Calculations on the aqueous cleavage of the Hf-O bond of Hf(OSiH3)2(OH)-OSiH3 (a cluster model of a silicate of Hf) by water (3 further explicit waters, in pure water, hydrolysis) with ωB97M-V/SMD//B3LYP-D4 (remark: this method missed its lab check; the metal has fewer neighbors than in many solids, so may react far more easily than its film; the metal may hold too few waters; ωB97M-V's barriers on metals are below measured ones; forms with a further bridge, which can be much lower, were left out) yield an effective activation Gibbs energy at 25 °C (maximum rise above the lowest preceding minimum, reactants included) of 60.1 kJ mol⁻¹ and a log10(k_Eyring/s⁻¹) per bond at 25 °C in pure water of 2.3.
Calculations on the aqueous-phase attack of the HF2⁻ ion that cleaves the Si–N bond of SiF3-NHSi(NH2)3 (a cluster representing silicon nitride) (3 extra explicit H2O, [etchant] = 1 M, associative alternative to the lowest pathway found) with ωB97M-V/SMD//B3LYP-D4 (remark: this method missed its lab check; ωB97M-V's Si-N barriers are far below those from measured etch rates) yield an effective activation Gibbs energy at 25 °C (maximum rise above the lowest preceding minimum, reactants included) of 63.5 kJ mol⁻¹.
With r2SCAN-D4/SMD//B3LYP-D4, we obtain for Ge–O bond cleavage in Ge(OH)3-OSiH3 (a cluster model of SiGe oxide) by H3PO4 in aqueous solution (plus 2 explicit H2O, etchant conc. 1 M, proceeding associatively) (remark: this method missed its lab check) an effective activation Gibbs energy at 25 °C (maximum rise above the lowest preceding minimum, reactants included) of 35.6 kJ mol⁻¹ and a lg(k/s⁻¹) per bond from Eyring theory at 25 °C and c(etchant) = 1 mol/L of 6.6.
Calculations on Si-O bond breaking by HF2⁻(aq) in SiO2 modeled as a Si(OH)3-OSi(OSiH3)3 cluster (plus 3 explicit H2O, etchant conc. 1 M, proceeding associatively) with ωB97M-V/C-PCM//B3LYP-D4 (remark: this method missed its lab check) yield an effective activation Gibbs energy at 25 °C (maximum rise above the lowest preceding minimum, reactants included) of 56.0 kJ mol⁻¹ and a lg(k/s⁻¹) per bond from Eyring theory at 25 °C and c(etchant) = 1 mol/L of 3.0.